{"compound": "the reaction H2* → 2 H* on Ru(0001) precovered with 1.9 hfac per nm²", "system": "1.59 nm² cell, hfac: hexafluoroacetylacetonate", "method": "RPBE//rev-vdW-DF2", "remark": "not checked against measurements", "Δ_rE for separately adsorbed species [eV]": -0.92}
{"compound": "wurtzite AlN", "space_group": "P63mc", "system": "Ga on Al's site next to a vacancy of Al, charge -2, spin 1/2, about Cs symmetry, nucleus: Al with 4 N at 1.80 to 1.93 Å, 3.8 Å from the atom with the most spin, mean of 2 alike", "method": "DFT-HSE06", "²⁷Al quadrupolar coupling constant [MHz]": -8.87, "EFG asymmetry parameter η": 0.16, "Voronoi atomic spin population ρ [electrons]": -0.001}
{"compound": "slab model of the antipolar orthorhombic Pbca ZrO₂ (001) surface (free-standing, 6 cation layers)", "system": "indexed on a 10.1 × 5.3 × 5.1 Å cell, bare, doped with 1 Sr for Zr and 1 O vacancy per 53 Å² cell, dopants in the outermost cation layer", "method": "LDA on r2SCAN+rVV10 geometries", "remark": "the same calculation in r2SCAN+rVV10 missed its lab check; the doped film is only metastable with the dopants in the middle; includes a rearrangement of a face with the dopants in the middle", "dopant segregation energy referenced to the mid-film site, negative when segregation is favored [eV per Sr]": -1.791}
{"compound": "2D SnSiSSe sheet with the SnS prototype structure, Si and S on the upper face and Sn and Se on the lower face", "system": "relaxed from a polar start", "method": "r2SCAN+rVV10", "remark": "not checked against measurements; another form is lower than the polar one", "Sn–S bond length for Sn in 5-fold coordination [Å]": 2.60, "distance from 5-fold coordinated tin to the nearest selenium atom [Å]": 2.69, "d_max(Sn–Se) for 5-coordinated Sn [Å]": 3.51, "Si–S bond length for Si in 3-fold coordination [Å]": 2.36, "Si–Se bond length for Si in 3-fold coordination [Å]": 2.45}
{"compound": "zinc-blende ZnTe", "system": "zinc divacancy, in its lowest form at each charge", "method": "DFT-HSE06", "remark": "the pair may not be bound; an unsure charge correction; not checked against measurements", "rate of change with pressure of E_T − E_V for the (-3/-4) level [meV/GPa]": 17, "pressure coefficient of the energy separation from the (-3/-4) level up to the CBM [meV/GPa]": 93}
{"compound": "intermediate in the aqueous cleavage of the Ge-O bond of Ge(GeH3)2(OH)-OGeH3 (a cluster model of germanium's native oxide) by HF", "system": "3 further explicit waters, etchant at 1 mol/L, associative path; at this point: adduct", "method": "ωB97M-V/SMD//B3LYP-D4", "Ge(central)–O(leaving) Wiberg index": 0.18, "intrinsic atomic orbital partial charge on the central germanium atom [e]": 0.94, "leaving O atom charge (IAO) [e]": -0.84, "WBI(Ge–F, new bond)": 0.49}
{"compound": "amorphous indium gallium zinc oxide with an atomic ratio of In:Ga:Zn = 5:1:6", "system": "Zn atom (bonded to 4 O; 2.51 Å from the defect) at interstitial H (charge +1; as a hydroxyl; nearest metals Zn at 2.5 Å, Zn at 2.5 Å, Zn at 2.5 Å, Zn at 2.6 Å and Zn at 2.8 Å)", "method": "DFT-r2SCAN", "remark": "such values missed their lab check; a learned potential made the glass; includes a lasting rearrangement of the glass", "C_Q(⁶⁷Zn) [MHz]": 18.5, "EFG asymmetry parameter η": 0.73}
{"compound": "Ge(100)-(2×1), with one H on each dimer atom", "system": "etch step (*Ge)2(*GeH)Ge• + F2(g) → (*Ge)2(*GeH)GeF + F(g) (the dangling bond taking F from F2), 1.28 nm² cell", "method": "r2SCAN+rVV10", "remark": "this method missed its lab check on barriers; no saddle was found; other bonds change too; semilocal DFT tends to lower or remove radicals' barriers", "largest forward energy span between any two states of the reaction profile, including desorption [eV]": 3.36}
{"compound": "reaction IrCl(CO)3* → IrCl(CO)2* + CO* on Si-terminated IrSi(011) (axes b < a < c) precovered with 7.6 Si per nm²", "system": "1.57 nm² cell", "method": "RPBE//rev-vdW-DF2", "remark": "an adsorbed state may be short-lived; it may split as it lands; only an estimate, as no saddle converged", "forward activation barrier from the adsorbed reactant [eV]": 0.35}
{"compound": "In/W(110) (single adatom)", "method": "r2SCAN+rVV10", "remark": "this method missed its lab check on barriers", "lowest hopping diffusion barrier [eV]": 0.299}
{"compound": "reaction Al(MeCp)I* → AlI* + (MeCp)* on Al-terminated D023-ZrAl3(110)", "method": "r2SCAN+rVV10//rev-vdW-DF2", "remark": "the same calculation in rev-vdW-DF2 missed its lab check", "forward activation barrier from the adsorbed reactant [eV]": 0.48}
{"compound": "gaseous Ru(CO)(NH3)", "system": "name: ammine(carbonyl)ruthenium", "method": "binary-encounter-Bethe (BEB) theory on G0W0 levels//ωB97X-D3(BJ)", "remark": "not checked against measurements", "Maxwellian-averaged ionization rate coefficient at an electron temperature of 2 eV [m³/s]": 2.1e-15, "Maxwellian-averaged ionization rate coefficient at an electron temperature of 3 eV [m³/s]": 9.7e-15, "Maxwellian-averaged ionization rate coefficient at an electron temperature of 5 eV [m³/s]": 3.9e-14, "Maxwellian-averaged ionization rate coefficient at an electron temperature of 10 eV [m³/s]": 1.4e-13}
{"compound": "amorphous indium gallium zinc oxide with an atomic ratio of In:Ga:Zn = 2:1:3", "system": "O atom (bonded to 4 Zn at 1.86 to 2.14 Å), defect-free, quenched sample 3", "method": "LAK on r2SCAN geometries", "remark": "such values missed their lab check; a learned potential made the glass", "electric quadrupole coupling constant C_Q of the O-17 nucleus [MHz]": 2.25}
{"compound": "Si(111) with one H bonded to every outermost Si atom", "system": "etch step (*Si)SiBr3 + Br(g) → *Si• + SiBr4(g) (Br• breaking the last Si-Si back bond; once the site has reacted with 2 HBr), 1.15 nm² cell", "method": "transition-state theory on rev-vdW-DF2//r2SCAN+rVV10", "remark": "r2SCAN+rVV10 missed its lab check on barriers; semilocal DFT tends to lower or remove radicals' barriers; the path was followed in a higher electronic state; without the halogen atom's spin-orbit coupling", "log10 of the pseudo-first-order rate constant in s⁻¹ per free site, from the gas at 1 Torr and 25 °C": 3.6, "log10 of the pseudo-first-order rate constant in s⁻¹ per free site, from the gas at 1 Torr and 250 °C": 3.9, "log10 of the pseudo-first-order rate constant in s⁻¹ per free site, from the gas at 1 Torr and 600 °C": 4.1}
{"compound": "interstitial O near the interface of ZrO2/SiO2 on Si(001)", "system": "4.7 Å into the amorphous ZrO2 from interface 3, the second interface of SiO2 with ZrO2, bonded to 1 Si + 2 Zr at charge -2, Fermi level at the VBM of Si, against O2 molecules", "method": "HISS", "remark": "one site in one model; includes a wider rearrangement of the stack; the defect moves or rebonds away from this site; not converged with the cell's size; not checked against measurements", "E_f (q = -2) [eV]": -2.47}
{"compound": "bilayer of BiTeCl (Te-Bi-Cl from the bottom) in AbC BaC stacking", "system": "sites lettered from the bottom, anions in capitals", "method": "rev-vdW-DF2", "remark": "not checked against measurements; sensitive to the choice of valence shells", "total energy relative to the AbC AcB stacking [meV per unit cell]": -6.34, "interlayer spacing d (between the facing atomic planes) [Å]": 2.959}
{"compound": "free-standing graphene with a six-atom hole (one ring) whose 6 rim atoms each carry one F", "system": "in a periodic sheet of 72 atoms", "method": "r2SCAN+rVV10", "M_tot (spin) [μB]": 0.00, "radius of the widest straight channel through the sheet (to the nuclei) [Å]": 1.73, "out-of-plane buckling [Å]": 0.47, "largest displacement of an atom as the defect relaxes [Å]": 0.26}
{"compound": "cubic InAl₃As₄", "space_group": "P4̄3m", "system": "zirconium atom occupying an indium lattice site, an ordered alloy", "method": "DD-RSH-CAM", "Zr–As nearest-neighbour bond length for charge +1 [Å]": 2.58, "off-centre displacement of the Zr atom at charge +1 [Å]": 0.02, "Zr–As nearest-neighbour bond length for charge -1 [Å]": 2.62, "off-centre displacement of the Zr atom at charge -1 [Å]": 0.02}
{"compound": "solid Ru(C9H5F3N3)2(CO)2 (C9H5F3N3 has SMILES FC(F)(F)c1cc(-c2ccccn2)[n-]n1)", "system": "molecular crystal, space group Pbca, 8 formula units per primitive cell", "method": "r2SCAN+rVV10//rev-vdW-DF2", "remark": "the same calculation in rev-vdW-DF2 missed its lab check on differences between like compounds", "magnitude of the static lattice energy (vibrations neglected) [kJ/mol]": 188.3, "ΔH_sub(298 K) estimated as ΔE_static − 2RT [kJ/mol]": 183.3}
{"compound": "splitting of surface-bound SiH₂Cl₂ into surface-bound SiHCl₂ and H on the Co/Si-terminated (100) face of CoSi already carrying 3.4 CO adsorbates per square nanometer", "system": "1.17 nm² cell", "method": "harmonic transition-state theory on RPBE//rev-vdW-DF2", "log10 of the rate constant of the forward reaction in s⁻¹ at 200 °C": 10.3, "log10 of the rate constant of the forward reaction in s⁻¹ at 300 °C": 10.9, "log10 of the rate constant of the forward reaction in s⁻¹ at 400 °C": 11.2, "log10 of the reverse rate constant in s⁻¹ at 300 °C, per site at unit coverages": 12.2, "log10 of the reactive uptake coefficient at 300 °C, excluding site blocking by the layer": -0.6}
{"compound": "Si-Si bond cleavage in SiF₃-SiH₂F (a cluster model of silicon) by HF₂⁻ in aqueous solution", "system": "3 further explicit waters, etchant at 1 mol/L, associative path", "method": "ωB97M-V/SMD//B3LYP-D4", "remark": "this method missed its lab check", "ΔE(IM3, adduct) relative to separated reactants [kJ/mol]": -105.1, "electronic energy of the fourth transition state relative to the separated reactants (Si-Si breaks and H transfer) [kJ/mol]": -44.0, "electronic energy of the product complex relative to the isolated reactants [kJ/mol]": -254.9}
{"compound": "reaction Ir(EtCp)(chd)* + H* → Ir(chd)* + EtCpH* on Ir(100)", "system": "EtCpH: 1-ethylcyclopentadiene, chd: 1,3-cyclohexadiene", "method": "harmonic transition-state theory on optB88-vdW//rev-vdW-DF2", "remark": "the same calculation in rev-vdW-DF2 missed its lab check on barriers; only an estimate, as no saddle converged", "log10 of the reverse rate constant in s⁻¹ at 300 °C, per site at unit coverages": -17.6}
{"compound": "cubic ZrN", "space_group": "Fm3̄m", "system": "boron hopping between interstitial positions, at rest B takes a site of N and pushes that atom out", "method": "r2SCAN + harmonic transition-state theory", "remark": "not checked against measurements; most of the impurity would be trapped at vacancies, so a measured diffusivity would be lower", "log10 of the diffusion coefficient in m²/s at 100 °C": -42.7, "log10 of the diffusion coefficient in m²/s at 400 °C": -26.6, "log10 of the diffusion coefficient in m²/s at 800 °C": -19.2, "Arrhenius activation energy E_a of diffusion at 400 °C [eV]": 2.67, "base-10 logarithm of the Arrhenius prefactor for diffusion in m²/s at 400 °C": -6.6}
{"compound": "non-crystalline Ga-Zn oxide of metal composition Ga:Zn = 1:2", "system": "Zn atom (bonded to 4 O; 3.09 Å from the defect) at an O vacancy (charge 0; the missing O was bonded to 4 Zn; nearest metals Zn at 1.5 Å, Zn at 1.6 Å, Zn at 1.9 Å, Zn at 2.2 Å and Zn at 3.1 Å)", "method": "HSE06 on r2SCAN geometries", "remark": "such values missed their lab check; a learned potential made the glass", "C_Q(⁶⁷Zn) [MHz]": 32.8}
{"compound": "cubic Y2O3", "space_group": "Ia-3", "system": "Ni on Y's site, on the Y site with 6 O neighbours at a mean 2.28 Å, net spin 2 μB at charge -1 and 1 μB at charge -2, in a metastable form at charge -1", "method": "DFT-HSE06", "remark": "one vibration describes it poorly; the host also self-traps holes; such values missed their lab check", "free-to-bound emission linewidth at 0 K (hole capture in charge state -2) [eV]": 0.47}
{"compound": "alpha-Al2O3", "space_group": "R-3c", "system": "interstitial Ta, charge +2, spin 1/2, about Ci symmetry, nucleus: Al with 6 O at 1.80 to 2.01 Å, 2.9 Å from the atom with the most spin, mean of 2 alike", "method": "DFT-HSE06", "remark": "this charge is never the stable one", "Voronoi atomic spin population ρ [electrons]": 0.006, "atomic s spin population ρ_s (PAW sphere) [electrons]": 0.001, "l = 1 component of the spin population in the atom's PAW sphere [electrons]": -0.001, "N_d↑ − N_d↓ in the atom's PAW sphere [electrons]": 0.002}
{"compound": "H_i in the interfacial region of GeO₂ on Ge(111)", "system": "2.2 Å into the amorphous GeO2 from interface 1, bonded to 1 O at charge +1, bonded to 1 O at charge -1, Fermi level at the VBM of Ge, against H2 molecules", "method": "DFT-r2SCAN", "remark": "one site in one model; the H stays a proton, with its electrons on the stack's own atoms; not checked against measurements", "E_f (q = 0) [eV]": 0.52, "E_f (q = -1) [eV]": 0.83}
{"compound": "antipolar Pbca phase of HfO₂ with Pr substituted on 12.5% of the cation sites and 3.12% of the O sites vacant for charge compensation", "system": "stress-free, one quasi-random Hf28Pr4O62 cell", "method": "DFT (LDA)", "remark": "not checked against measurements; 4f levels left out", "calculated band gap (counting any defect levels) [eV]": 3.91}
{"compound": "4H-SiC", "system": "interstitial hydrogen atom complexed with silicon on the carbon site, on the hexagonal site of C, net spin 0 μB at charge +1 and 1 μB at charge 0, in a metastable form at charge +1", "method": "r2SCAN + one-dimensional multiphonon theory with HSE06 coupling", "remark": "one charge is never the lowest (negative U); one vibration describes it poorly; from an extrapolated curve; near or past the s-wave limit, so it only shows fast capture; such values missed their lab check badly, and real capture can be far faster", "direct NMP electron capture cross section, 300 K, charge state +1 [cm²]": 9.3e-14}
{"compound": "reaction Ni(EtCp)2* → Ni(EtCp)* + (EtCp)* on Ni/Si-terminated NiSi(111) precovered with 1.3 (EtCp) per nm²", "system": "1.54 nm² cell", "method": "rev-vdW-DF2", "remark": "DFT didn't follow the whole path", "d_TS(Ni-C), breaking bond [Å]": 2.24, "TS imaginary mode frequency with a frozen slab (absolute value) [cm^-1]": 59, "Q_ads^TS (Bader, net) [e]": -1.55, "ZPE(TS) − ZPE(reactant state) [eV]": -0.08}
{"compound": "β-Ga₂O₃", "system": "zinc atom occupying a gallium lattice site complexed with a zinc atom occupying a gallium lattice site, charge -1, spin 1/2, on the Ga site with 4 O at a mean 1.84 Å and the Ga site with 4 O at a mean 1.84 Å, about Cs symmetry, nucleus: Zn with 4 O at 1.89 to 1.99 Å, part of the defect, 1.99 Å from the atom with the most spin, mean of 2 alike", "method": "r2SCAN on HSE06 geometries", "zinc-67 nuclear quadrupole coupling constant (NQCC) [MHz]": 20.5, "Voronoi atomic spin population ρ [electrons]": 0.013}
{"compound": "wurtzite ZnO", "space_group": "P63mc", "system": "S on O's site next to S on O's site, charge +1, spin 1/2, about Cs symmetry, nucleus: S with 4 Zn at 2.27 to 2.34 Å, part of the defect and with the most spin, mean of 2 alike", "method": "DD-PBE0 on HSE06 geometries", "remark": "this charge is never the stable one", "e²Qq/h of ³³S [MHz]": -20.5, "Voronoi atomic spin population ρ [electrons]": 0.345}